| compound | case | theory | result |
|---|---|---|---|
| isolated neutral In–Pb diatomic system | lowest electronic state found | scalar-relativistic r2SCAN | excitation energy from the lowest to the next electron configuration found at 0.9 Å 0.66 eV; excitation energy from the lowest to the next electron configuration found at 1.2 Å 0.42 eV; excitation energy from the lowest to the next electron configuration found at 1.3 Å 0.64 eV; excitation energy from the lowest to the next electron configuration found at 2 Å 0.41 eV; excitation energy from the lowest to the next electron configuration found at 2.2 Å 0.15 eV; excitation energy from the lowest to the next electron configuration found at 2.4 Å 0.59 eV |
| isolated neutral Rh–Os diatomic system | lowest electronic state found | scalar-relativistic r2SCAN | excitation energy from the lowest to the next electron configuration found at 0.9 Å 0.12 eV; excitation energy from the lowest to the next electron configuration found at 1 Å 0.12 eV; excitation energy from the lowest to the next electron configuration found at 1.1 Å 0.11 eV; excitation energy from the lowest to the next electron configuration found at 1.2 Å 0.53 eV; excitation energy from the lowest to the next electron configuration found at 1.3 Å 0.88 eV; excitation energy from the lowest to the next electron configuration found at 1.6 Å 0.61 eV |
| isolated neutral Te–La diatomic system | lowest electronic state found | scalar-relativistic r2SCAN | excitation energy from the lowest to the next electron configuration found at 1.2 Å 0.12 eV; excitation energy from the lowest to the next electron configuration found at 1.4 Å 0.38 eV; excitation energy from the lowest to the next electron configuration found at 1.5 Å 0.92 eV; excitation energy from the lowest to the next electron configuration found at 1.6 Å 0.52 eV; excitation energy from the lowest to the next electron configuration found at 1.8 Å 0.01 eV; excitation energy from the lowest to the next electron configuration found at 2 Å 0.51 eV |
| an isolated pair of neutral Tc and Cd atoms | lowest electronic state found | scalar-relativistic r2SCAN | excitation energy from the lowest to the next electron configuration found at 1.5 Å 0.05 eV; excitation energy from the lowest to the next electron configuration found at 1.6 Å 0.12 eV; excitation energy from the lowest to the next electron configuration found at 1.8 Å 0.58 eV; excitation energy from the lowest to the next electron configuration found at 2 Å 0.17 eV; excitation energy from the lowest to the next electron configuration found at 2.2 Å 0.24 eV; excitation energy from the lowest to the next electron configuration found at 2.4 Å 0.35 eV |